First-principles data

| Crystal | Space group | System | Theory | Remark | Result |
|---|---|---|---|---|---|
| HfSiO₄ | I4₁/amd | Co_Hf center, spin magnetic moments of 3 and 2 μB in charge states -2 and -3, respectively | HISS | - | configuration coordinate displacement ΔQ for the -2/-3 transition 2.57 amu^½ Å; largest atomic displacement between the -2 and -3 charge states 0.25 Å |
| amorphous Ta₇₅Si₂₅ with one Ta atom replaced by K | - | sample mean, one value per site | r2SCAN | not checked against measurements; a learned potential made the glass | formation energy of the substitutional atom, bulk K and Ta references 6.12 eV |